Crystal	Case	Method	Remark	Result
Ce-doped tetragonal Hf0.25Zr0.75O2 (P42/nmc) with 3.12% of the cation sites substituted	stress-free, one quasi-random Zr24Hf7CeO64 cell	LDA	the same calculation in r2SCAN+rVV10 missed its lab check	energy relative to the polar Pca21 phase 15.2 meV per formula unit
bare Co(0001) slab	reaction TiCl4 → TiCl3* + Cl*, 0.84 nm² cell	RPBE//r²SCAN+rVV10	r2SCAN+rVV10 missed its lab check on barriers	activation barrier (from the adsorbed state) 0.24 eV; transition-state energy (relative to the separated reactants) -0.14 eV